AM05 predicts that N substituting for O (site 2 of 3) in moganite (SiO2) [C2/c] (4.17% N) has a net spin magnetization integrated over the cell of 1 μB and a largest local spin magnetic moment μ_spin of 0.703 μB.
PBEsol gives aluminum on the carbon site in monoclinic Na₂CO₃ [C2/m, monoclinic] (1 in 8) a net spin magnetization integrated over the cell of 0.947 μB and a largest local spin magnetic moment μ_spin of 0.102 μB.
PBE+D3(BJ) gives a neutral missing zinc atom (next to 3 S and 1 Se) in trigonal ordered ZnS₀.₅Se₀.₅ [P3m1, trigonal] (36-atom cell) (remark: doubtful: the moment doesn't fit the electron count, so bands are partly filled on this k-mesh) a net spin magnetization integrated over the cell of 0.558 μB and a largest local spin magnetic moment μ_spin of 0.068 μB.
PBEsol predicts that a neutral missing germanium atom in monoclinic Ge₂N₂O [Cm, monoclinic] (30-atom cell) has a net spin magnetization integrated over the cell of 4 μB and a largest local spin magnetic moment μ_spin of 0.649 μB.